Calculated properties

We ran vdW-DF-cx on TiNi<sub>3</sub>Si<sub>4</sub> (Pmc2<sub>1</sub>, no. 26) (remark: doubtful: it includes the strain energy of another functional's geometry) and found that its formation energy is -0.50 eV/atom.
When PrNiON (Pmmm, no. 47) is calculated with HSE06 hybrid DFT, the computed E<sub>g</sub> is 0.00 eV.
When the (100) surface of HfPdGa2 (Pnma) (13.0 Å film) is calculated with HSE06 hybrid DFT, the computed E<sub>g</sub> is 0.00 eV.
When Pb<sub>3</sub>SnS<sub>3</sub>Se (R3m, no. 160) is calculated with DFT (PBEsol), the formation energy is -0.53 eV/atom.
When the (110) surface of TaRuAu (I4mm) (11.7 Å film) is calculated with r2SCAN meta-GGA, the surface energy γ is 2.06 J/m².
We ran r2SCAN meta-GGA on the Mn<sub>2</sub>Ga<sub>2</sub>Si (0001) surface (P-3m1, no. 164) (10.0 Å thick film) and found that its magnetic moment per atom is 1.01 μB/atom.
We ran r2SCAN meta-GGA on the Rb<sub>2</sub>SrSnTe<sub>4</sub> (001) surface (I-42m, no. 121) (11.9 Å thick film) and found that its CBM depth below vacuum is 4.00 eV.
When Bi<sub>4</sub>SeS<sub>2</sub>Te<sub>3</sub> (Pm, no. 6) is calculated with rev-vdW-DF2 (remark: doubtful: the gap is so narrow that the bands may be inverted), the directionally averaged hole effective mass (harmonic mean) is 0.299 mₑ.
We ran DFT-LDA on the (100) surface of Sr4Bi2O (I4mm) (5.0 Å film) and found that its CBM depth below vacuum is 1.12 eV.
When Cd<sub>4</sub>GaP<sub>7</sub> (P1, no. 1) (intermediate pair configuration) is calculated with optB86b-vdW (remark: doubtful: it includes the strain energy of another functional's geometry), the energy change ΔE on forming the pair from isolated defects is -0.206 eV.
When HfZr<sub>2</sub>Ti<sub>2</sub>N<sub>5</sub> (I4mm, no. 107) is calculated with r2SCAN meta-GGA, the electronic density of states near the Fermi level (within about 0.2 eV) is 0.379 states/eV per atom.
When a neutral Al-on-Ba antisite in BaAu2GaAl (I-4m2) (25-atom cell, from the pure elements) is calculated with SOGGA11 (remark: doubtful: it includes the strain energy of another functional's geometry), the formation energy E<sub>f</sub> is 2.53 eV.
When the CaMgSi<sub>2</sub>P<sub>4</sub> (100) surface (I-4, no. 82) (15.8 Å thick film) is calculated with optB88-vdW, the CBM depth below vacuum is 4.86 eV.
When the Nb<sub>8</sub>Au (110) surface (I4/mmm, no. 139) (13.7 Å thick film) is calculated with HSE06 hybrid DFT, the work function Φ is 4.48 eV.
When a (11-20) film of HgGeS (about 9 Å thick, with Sn for the outermost Ge) is calculated with HSE06 hybrid DFT, the valence band maximum below the vacuum level is 4.74 eV.
When the MnNi<sub>2</sub>Cu (100) surface (I4/mmm, no. 139) (3.6 Å thick film) is calculated with DFT (PBEsol), the electronic density of states near the Fermi level (within about 0.2 eV) is 1.015 states/eV per atom, the near-E<sub>F</sub> spin polarization is -25.11 % and the largest single-site spin moment (m<sub>max</sub>) is 3.737 μB.